DFT results

According to HSE, a neutral palladium vacancy defect (VPd) in In5PdZr in P4/mmm (28-atom supercell) has a density of states within about 0.4 eV of the Fermi energy of 0.384 states/eV per atom. According to GGA-PBEsol, D019 SnTi3 has a density of states within about 0.4 eV of the Fermi energy of 1.206 states/eV per atom. At the r2SCAN+rVV10 level, La8SnBi3Te4 in R-3m shows a density of states within about 0.4 eV of the Fermi energy of 0.412 states/eV per atom. At the GGA-PBEsol level, a neutral antimony interstitial (Sb_i) in BiPd4La2Sb3 in P-4m2 (30-atom supercell) shows a density of states within about 0.4 eV of the Fermi energy of 0.435 states/eV per atom. At the HSE12s level, AlCoTi in I4mm shows a density of states within about 0.4 eV of the Fermi energy of 0.609 states/eV per atom. At the HSE level, Sc3SbSe2 in C2/c shows a density of states within about 0.4 eV of the Fermi energy of 0.430 states/eV per atom. At the PBEsol+D3(BJ) level, InAuSSe in Cm shows a density of states within about 0.4 eV of the Fermi energy of 0.247 states/eV per atom. According to HSE, oxygen replacing nitrogen (ON) in Zr2Hf5N2 in C2/m (1 in every 8 substituted) has a density of states within about 0.4 eV of the Fermi energy of 0.638 states/eV per atom. According to r²SCAN, Sc3InO2 in Pmmn has a density of states within about 0.4 eV of the Fermi energy of 0.339 states/eV per atom. At the HSE level, As substituting for Si (8-fold site) in ScRh3Si7 in R-3c (1 in 28) shows a density of states within about 0.4 eV of the Fermi energy of 0.185 states/eV per atom. At the r²SCAN level, platinum replacing iridium (PtIr) (site 1 of 3) in Ir5Sc6Mg in C2/m (1 in every 10 substituted) shows a density of states within about 0.4 eV of the Fermi energy of 0.335 states/eV per atom. According to r²SCAN, neutral interstitial oxygen (O_i) in PtRhFe4 in F-43m (24-atom supercell) has a density of states within about 0.4 eV of the Fermi energy of 0.597 states/eV per atom, a spin polarization P close to the Fermi level of -43.10 %, a total spin moment ms of the cell of 50.2 μB and a maximum spin magnetic moment on a single atom of 3.023 μB. At the HSE level, HfMn2Ga5 in C2/m shows a density of states within about 0.4 eV of the Fermi energy of 0.268 states/eV per atom, a spin polarization P close to the Fermi level of -9.10 % and a maximum spin magnetic moment on a single atom of 3.684 μB. At the vdW-DF-cx level, a neutral platinum vacancy defect (VPt) (site 2 of 4) in ordered PtSe1.5Te0.5 in P3m1 (36-atom supercell) shows a density of states within about 0.4 eV of the Fermi energy of 0.343 states/eV per atom. At the r2SCAN+D3(BJ)-ATM level, ordered Ta1.25Nb0.75C in Cm shows a density of states within about 0.4 eV of the Fermi energy of 0.278 states/eV per atom. At the GGA-PBEsol level, AgPd6Sb in P4/mmm shows a density of states within about 0.4 eV of the Fermi energy of 0.792 states/eV per atom. According to TM, a neutral Pd vacancy (4-fold site) in Y2IrPd3Ga4 in P-4m2 (30-atom cell) has a density of states within about 0.4 eV of the Fermi energy of 0.564 states/eV per atom. According to r²SCAN, a neutral gold vacancy defect (VAu) (site 3 of 3) in Au4MgSr2Ge3 in P-4m2 (30-atom supercell) has a density of states within about 0.4 eV of the Fermi energy of 0.402 states/eV per atom. At the r²SCAN level, AgAu3Cu2Sn2 in Pm shows a density of states within about 0.4 eV of the Fermi energy of 0.319 states/eV per atom. According to r²SCAN, GaPd6Sr2 in C2/m has a density of states within about 0.4 eV of the Fermi energy of 0.331 states/eV per atom, a shear modulus (VRH average) of 34.58 GPa, a VRH Young's modulus of 92.84 GPa, a Poisson's ratio (Voigt–Reuss–Hill average) of 0.342, a polycrystalline P-wave velocity of 4.115 km/s and an isotropic aggregate VS of 2.015 km/s. According to GGA-PBEsol, carbon replacing nitrogen (C_N) in Ga2V3N in P4132 (12.5% C-doped) has a density of states within about 0.4 eV of the Fermi energy of 0.616 states/eV per atom. At the GGA-PBEsol level, Si substituting for In in Sc4InC2S in P-6m2 (1 in 4) shows a density of states within about 0.4 eV of the Fermi energy of 0.353 states/eV per atom. According to GGA-PBEsol, Pd4In3Al in R3 has a density of states within about 0.4 eV of the Fermi energy of 0.300 states/eV per atom. According to GGA-PBEsol, Sc5GeSe5 in C2/m has a density of states within about 0.4 eV of the Fermi energy of 0.233 states/eV per atom, a shear modulus (VRH average) of 49.33 GPa, a VRH Young's modulus of 120.9 GPa, a Poisson's ratio (Voigt–Reuss–Hill average) of 0.225, a polycrystalline P-wave velocity of 5.314 km/s and an isotropic aggregate VS of 3.166 km/s. At the GGA-PBEsol level, indium replacing germanium (InGe) (site 1 of 3) in MnNi3La2Ge4 in P-4m2 (1 in every 16 substituted) shows a density of states within about 0.4 eV of the Fermi energy of 0.642 states/eV per atom, a spin polarization P close to the Fermi level of 4.11 %, a total spin moment ms of the cell of 10.87 μB and a maximum spin magnetic moment on a single atom of 2.890 μB. According to SOGGA, neutral interstitial nitrogen (N_i) in hollandite-type Cr4KO8 (26-atom supercell) has a density of states within about 0.4 eV of the Fermi energy of 0.351 states/eV per atom, a spin polarization P close to the Fermi level of 98.38 %, a total spin moment ms of the cell of 17 μB and a maximum spin magnetic moment on a single atom of 2.258 μB. At the DFT-LDA level, Ag6Au8Pt in R-3 shows a density of states within about 0.4 eV of the Fermi energy of 0.275 states/eV per atom. At the MS-B86bl level, titanium replacing calcium (TiCa) in BiPd6Ca in P4/mmm (1 in every 4 substituted) shows a density of states within about 0.4 eV of the Fermi energy of 0.524 states/eV per atom. According to r²SCAN, a neutral Ag vacancy (site 4 of 5) in Ag5In3 in P3m1 (32-atom cell) has a density of states within about 0.4 eV of the Fermi energy of 0.316 states/eV per atom. At the optB88-vdW level, cadmium replacing magnesium (CdMg) in RhMg2 in I4/mcm (1 in every 16 substituted) shows a density of states within about 0.4 eV of the Fermi energy of 0.409 states/eV per atom. According to GGA-PBEsol, Bi substituting for Mn in Ag4Mn3Te8 in R-3m (1 in 6) has a density of states within about 0.4 eV of the Fermi energy of 0.549 states/eV per atom, a spin polarization P close to the Fermi level of 12.43 %, a total spin moment ms of the cell of 16.39 μB and a maximum spin magnetic moment on a single atom of 3.483 μB. At the HSE level, gold replacing platinum (AuPt) in PtTiSi in P63mc (1 in every 12 substituted) shows a density of states within about 0.4 eV of the Fermi energy of 0.265 states/eV per atom.